compound, case, theory, remark, result
HCOOH adsorbed on bare β-Ga2O3(010), "coverage 0.73 per nm², reacted: split into CHO2 (on Ga) and H (on O), 1 O-H bond opened", RPBE-D3//r2SCAN+rVV10, "the surface is metastable, as it has a lower form; other products may be lower", E_ads for reactive adsorption from the gas phase (negative if exothermic) -2.57 eV
polar orthorhombic (Pca21) Hf0.5Zr0.5O2 with Ga on 6.25% of the cation sites and compensating vacancies on 1.56% of the O sites, "(001) film at +1% biaxial strain, one quasi-random Hf15Zr15Ga2O63 cell, uniform polarization reversal through the tetragonal structure", r2SCAN+rVV10, this method missed its lab check; the tetragonal structure is distorted; real films switch at far lower fields, "theoretical intrinsic coercivity from the steepest slope of the polarization-reversal path, forward 7.8 MV/cm; intrinsic coercive field from the maximum slope of the switching path, backward 5.1 MV/cm"